| Crystal | Space group | System | lab value | Functional | Remark | Result |
|---|---|---|---|---|---|---|
| BaReF6 | R-3m | - | - | r2SCAN meta-GGA | - | volume 14.9 Å³/atom |
| LaHg2Ga3 | Cmcm | - | - | r2SCAN meta-GGA | - | calculated density 9.50 g/cm3; energy relative to competing phases 67 meV atom⁻¹; E_coh 2.62 eV atom⁻¹; density of states at the Fermi energy 0.35 per eV per atom |
| CsNbSe2 | P6_3/mmc | - | - | DD-r2SCANH with spin-orbit coupling | - | theoretical band gap 0.72 eV |
| Bi3V2Br4 | P-1 | - | - | r2SCAN+rVV10 | - | formation energy -0.80 eV atom⁻¹ |
| Bi2Mg16Cd7Te23 | P1 | - | - | HSEsol | - | theoretical band gap including spin-orbit coupling 0.80 eV; energy relative to competing phases 59 meV atom⁻¹ |
| Y2Ni2O7 | Fd-3m | - | - | r2SCAN meta-GGA | - | calculated density 5.73 g/cm3; energy relative to competing phases 16 meV atom⁻¹; E_coh 5.68 eV atom⁻¹ |
| dialuminum trisulfide | R-3c | - | Al2S3 (P61): formation enthalpy = -172.9 kcal/mol (298 K, combustion microbomb calorimetry) | r2SCAN+rVV10 | - | formation energy -1.24 eV atom⁻¹ |
| TiNiRh2 | P4_2/mmc | (001) facet, spin polarization neglected | - | r2SCAN meta-GGA | - | surface energy per unit area 2.56 J m⁻² |
| AgCu2Ga3O6 | C2/m | - | - | r2SCAN meta-GGA | no self-trapped carrier was found | energy gain on self-trapping of an excess electron 0.00 eV |
| ScTiN2 | Fd-3m | - | - | r2SCAN meta-GGA | - | bulk modulus 255 GPa |
| Ca5Pb2O8 | Immm | - | - | r2SCAN meta-GGA | - | bulk modulus 100 GPa |
| LuYO2(O2) | Cm | - | - | r2SCAN meta-GGA | - | position of the hole polaron level relative to the valence band edge 1.87 eV; hole self-trapping energy 0.68 eV |